{"compound": "PbAl2SnO6", "space_group": "#164", "method": "SevenNet-l3i5 (machine-learned potential)", "ΔEf [eV per atom]": -1.94}
{"compound": "zircon-type bismuth orthovanadate", "method": "LDA", "CBM effective mass [m0]": 1.09}
{"compound": "RbPbI2Br", "space_group": "#123", "system": "at 1 GPa", "method": "PBE+D3", "hole effective mass (harmonic mean over directions) [m0]": 0.085}
{"compound": "ZnVO3", "space_group": "Cmcm", "method": "PBEsol", "ΔEf [eV per atom]": -2.03}